DFT results

Task: estimate the HSE06-D3(BJ)//r²SCAN+rVV10 with a CCSD(T) cluster correction result for the reaction O-SiHMe2* + H → O-SiHMe(CH2)* + H2 (hydrogen abstraction by a radical; following O-H* + SiH2Me2 → O-SiHMe2* + H2; the grafted Si is bonded to one O of the surface) on α-cristobalite SiO2(101) slab with 4.9 single Si–OH groups per square nanometer of surface (1.63 nm² cell) (remark: not checked against measurements).
Answer: activation barrier (from the adsorbed state) 0.53 eV, transition-state energy (relative to the separated reactants) 0.49 eV, reverse barrier (from the adsorbed products) 0.58 eV and overall barrier (largest rise from any state to a later one, desorption included) 0.53 eV

Q: What does r²SCAN+rVV10 give for the band of the Ge-Si stretch of Si bonded to three Cl and Ge (mixed with the skeletal bend at Si bonded to three Cl and Ge; symmetric Si-Cl stretch of Cl bonded to Si; one mode per cell) at the reacting site after the step SiCl2(g) + Cl* → SiCl3* (at a surface Ge atom next to Ge) on Cl-terminated Si(001)-(2×1) (2.4 nm² cell) (remark: not checked against measurements; this method's intensities are noisy on Si and Ge, and weak ones by twofold or more; the product may have lower forms)?
A: The infrared intensity (per cell, field normal to the surface) is 0.6 km/mol.

Q: What does r²SCAN with semicore states give for a Zn atom (bonded to 4 O at 1.95 to 2.03 Å) in glassy InGaZnO4 (defect-free, quenched sample 1) (remark: such values missed their lab check; a learned potential made the glass)?
A: The quadrupole coupling C_Q of ⁶⁷Zn is 25.3 MHz.

Q: What does r²SCAN+rVV10 give for N2O adsorbed on a free monolayer of MoS2 (coverage 0.72 per nm², intact)?
A: The net Bader charge on the adsorbate is -0.01 e and the vacuum level shift on adsorption is -0.02 eV.

Q: What does r²SCAN-D4//ωB97X-D3(BJ) give for gaseous SiH2FBr (name: bromofluorosilane) (remark: not checked against measurements)?
A: The adiabatic electron affinity is 0.28 eV and the anion vertical detachment energy is 2.45 eV.

Q: What does r²SCAN-D4/SMD//B3LYP-D4 give for the aqueous oxidation of the Si-H bond of Si(GeH3)2(OH)-H (a cluster model of SiGe) by HO2⁻ (3 further explicit waters, etchant at 1 mol/L, multistep oxidation) (remark: this method missed its lab check)?
A: The Gibbs energy barrier at 25 °C (largest rise from the reactants or any minimum reached first) is 37.6 kJ/mol and the log10 of the Eyring rate per bond in s⁻¹ (25 °C, 1 mol/L of etchant) is 6.2.

Q: What does r²SCAN+rVV10 give for a polar o-phase (Pca21) HfO2 (100) film with 6 layers of metal ions and vacuum on both sides (polar axis c, with 1 H2O taken up on each face per 25 Å² cell) (remark: the same calculation in HSE06 missed its lab check; sensitive to the arrangement of H; the k-mesh can miss a band edge)?
A: The ionisation energy (from the bulk band edge, mean of both faces) is 7.23 eV.

Q: What does DFT-r2SCAN give for Ta on Si's site in CoSi2 (space group Fm-3m) (rich limits set by the pure elements or spontaneous vacancies, ignoring other compounds) (remark: not checked against measurements)?
A: The solution energy (Co-rich, Ta from bulk Ta) is -0.04 eV and the solution energy (Si-rich, Ta from bulk Ta) is 0.58 eV.

Q: What does RPBE give for HCl(ads) on clean Ni(100) (coverage 1.04 per nm², intact) (remark: the same calculation in r2SCAN+rVV10 missed its lab check; at best metastable, as a reacted form is lower in r2SCAN+rVV10)?
A: The adsorption energy (negative if bound) is -0.04 eV.

Task: estimate the r²SCAN+rVV10 result for a polar o-phase (Pca21) ZrO2 (110) film with 8 layers of metal ions and vacuum on both sides (polar axis c, with 3 HCl taken up on each face per 37 Å² cell) (remark: the same calculation in HSE06 missed its lab check; sensitive to the arrangement of H; the k-mesh can miss a band edge).
Answer: ionisation energy (from the bulk band edge, mean of both faces) 8.66 eV

Task: estimate the PBEsol ΔSCF on r²SCAN+rVV10 geometries result for a surface Rh atom (bonded to 9 Rh, and to Si of the adsorbate; 0.1 Å above the adsorbate-free surface's top heavy atom; one of 2 alike) beside intact adsorbed SiCl2 on clean Rh(111) (coverage 1.01 per nm²) (remark: its lab check passed, but had no case like this; at best metastable, as a reacted form is lower).
Answer: core-level Rh 3d5/2 binding energy (from the Fermi level, calibrated to one measured line) 306.95 eV and core-level Rh 3d5/2 binding-energy shift (relative to the substrate's own line) -0.27 eV

Task: estimate the scalar-relativistic r²SCAN result for an isolated pair of neutral Sb and Pb atoms (lowest electronic state found, spin-unrestricted).
Answer: net number of unpaired spins (1 Å apart) 1, net number of unpaired spins (1.1 Å apart) 1, net number of unpaired spins (1.2 Å apart) 1, net number of unpaired spins (1.3 Å apart) 1, net number of unpaired spins (1.4 Å apart) 1 and net number of unpaired spins (1.5 Å apart) 1

Q: What does spin-polarized r²SCAN+rVV10 on geometries relaxed without spin give for a ferroelectric o-phase (Pca21) Hf0.5Zr0.5O2 (001) layer between two grounded Ti-terminated TiN (111) contacts (8 cation planes thick, ordered alloy, rock-salt TiN strained to fit the film, abrupt single-domain model, polarization counted from cubic fluorite, polarized from bottom to top, with one O vacancy between cation planes 5 and 6 from the bottom, on a site that is fourfold in the bulk, one per 79 Å², neutral cell) (remark: not checked against measurements; the film became distorted at an interface)?
A: The vacancy formation energy (relative to O2 at 0 K, uncorrected) is 6.45 eV.

Q: What does PBE0-D3(BJ)//ωB97X-D3(BJ) give for the gas-phase dissociative ionization e⁻ + InMe2F → InMeF⁺ + CH3 + 2 e⁻ (remark: not checked against measurements)?
A: The thermochemical threshold energy at 0 K is 9.74 eV.

Q: What does r²SCAN+rVV10 give for a lone Ru adatom on the Al-alloyed Cu(100) surface, with Al in 25% of top-layer sites (remark: not checked against measurements; the added element's arrangement is assumed)?
A: The hopping diffusion barrier in the easiest direction is 0.847 eV and the barrier for exchange with a surface atom is 0.956 eV.

Q: What does r²SCAN with semicore states give for an In atom (bonded to 5 O at 2.05 to 2.30 Å) in amorphous In-Ga-Zn oxide (In:Ga:Zn = 4:1:1) (defect-free, quenched sample 1) (remark: such values missed their lab check, which had only other elements; a learned potential made the glass)?
A: The quadrupole coupling C_Q of ¹¹⁵In is 116 MHz.